Computed values

Q: What does PBEsol on r²SCAN geometries give for Na substituting for Ta in Ta₄N₅ in I4/m, #87 (Δμ_i ≤ 0 and vacancy E_f ≥ 0 as the only bounds on the rich limits, no limits from other compounds) (remark: not checked against measurements)?
A: The Na impurity formation energy in the Ta-rich limit, referenced to bulk Na is 2.40 eV and the Na impurity formation energy in the N-rich limit, referenced to bulk Na is -0.44 eV.

Q: What does PBEsol on r²SCAN geometries give for Ir on Zr's site in ZrSi2 in Cmcm (rich limits set by the pure elements or spontaneous vacancies, ignoring other compounds) (remark: not checked against measurements)?
A: The Ir impurity formation energy in the Zr-rich limit, referenced to bulk Ir is 2.68 eV and the Ir impurity formation energy in the Si-rich limit, referenced to bulk Ir is 0.40 eV.

Task: estimate the r2SCAN meta-GGA result for Au on Al's site in Ta2AlC in P63/mmc (remark: not checked against measurements).
Answer: solution energy of Au relative to bulk Au and bulk Al 0.50 eV

Task: estimate the HSE06 on r²SCAN geometries result for H-free amorphous silicon oxycarbide (9% C) with one extra Ir atom (charge q = -1, E_F − E_VBM = E_g/2, mean of the per-cell minimum-energy sites) (remark: not checked against measurements; the glass is a bond-switching model; the glass settled further in some cells).
Answer: solution energy (atomic Ir reference) -2.56 eV

Task: estimate the r2SCAN meta-GGA result for interstitial He in Ni₂Si in Pnma, #62 (most stable site, He next to 2 Ni, host Ni displaced off the lattice sites, He taken from He gas) (remark: not checked against measurements).
Answer: energy of solution ΔE_sol (ZPE not included) 4.77 eV and E_sol (with ZPE) 4.90 eV

Q: What does optB86b-vdW on r²SCAN geometries give for interstitial Pt in Nb2N in P-31m (remark: not checked against measurements; a lower, disordered structure isn't counted)?
A: The E_sol(Pt) vs. bulk Pt is 5.47 eV.

Task: estimate the r2SCAN meta-GGA result for an extra K atom in amorphous ZnSnO3 (charge +1, Fermi level at mid-gap, mean over cells' lowest sites) (remark: not checked against measurements; a learned potential made the glass).
Answer: solution energy with bulk potassium as the reference state -2.10 eV and solution energy (atomic K reference) -2.94 eV

Q: What does optB86b-vdW on r²SCAN geometries give for interstitial Be in IrO₂ in P4₂/mnm, #136 (remark: not checked against measurements)?
A: The E_sol(Be) vs. bulk Be is -1.75 eV.

Q: What does r2SCAN meta-GGA give for Mn substituting for Rh in RhAl in Pm-3m, #221 (Δμ_i ≤ 0 and vacancy E_f ≥ 0 as the only bounds on the rich limits, no limits from other compounds) (remark: not checked against measurements)?
A: The Mn impurity formation energy in the Rh-rich limit, referenced to bulk Mn is 1.73 eV and the Mn impurity formation energy in the Al-rich limit, referenced to bulk Mn is -0.05 eV.

Q: What does r²SCAN on r²SCAN+rVV10 geometries give for one Xe atom in vitreous GeS₂ (lowest-energy interstitial site of one cell, centre 3.34 Å from the nearest pristine host atom, shortest contact with the host Xe···S 3.51 Å) (remark: not checked against measurements; a learned potential made the glass)?
A: The insertion energy (from the gas phase, negative when bound) is 0.19 eV.

Q: What does RPBE on r²SCAN geometries give for Sb at a substitutional site in Hf in P6₃/mmc, #194 (remark: not checked against measurements)?
A: The E_sol(Sb) vs. bulk Sb is -0.74 eV.

Q: What does RPBE on r²SCAN geometries give for Fe substituting for Ta in TaN in P-62m, #189 (most favorable crystallographically distinct site, rich conditions limited only by the pure elements or spontaneous vacancies, no other intermetallics or compounds included) (remark: not checked against measurements; may not be converged with the cell's size)?
A: The Fe impurity formation energy in the Ta-rich limit, referenced to bulk Fe is 2.27 eV and the Fe impurity formation energy in the N-rich limit, referenced to bulk Fe is 0.30 eV.

Task: estimate the r²SCAN+rVV10 result for one H2O molecule in vitreous Na₂Si₂O₅ (lowest-energy interstitial site of one cell, centre 0.79 Å from the nearest pristine host atom, shortest contact with the host H···O 1.51 Å) (remark: not checked against measurements; a learned potential made the glass; bonds of the glass change; for the intact gas, which may also react with the glass).
Answer: insertion energy (from the gas phase, negative when bound) -1.15 eV and zero-point energy correction to the solution energy 0.11 eV

Task: estimate the r2SCAN meta-GGA result for I bound to the Pt vacancy in PtAl₂ in Fm-3m, #225 (I adjacent to 8 Al, relative to the defect-free crystal and gas-phase I2, pure Pt as reservoir for the removed Pt) (remark: not checked against measurements).
Answer: energy of solution ΔE_sol (ZPE not included) 3.42 eV and E_sol (with ZPE) 3.43 eV

Q: What does r2SCAN meta-GGA give for interstitially incorporated La in amorphous Ru₇₂B₂₈ (initially placed in the largest voids and relaxed, averaged over sites) (remark: not checked against measurements; a learned potential made the glass)?
A: The solution energy with bulk lanthanum as the reference state is 0.64 eV.

Task: estimate the RPBE on r²SCAN geometries result for Rh substituting for B in NbB₂ in P6/mmm, #191 (remark: not checked against measurements).
Answer: solution energy of Rh relative to bulk Rh and bulk B 1.69 eV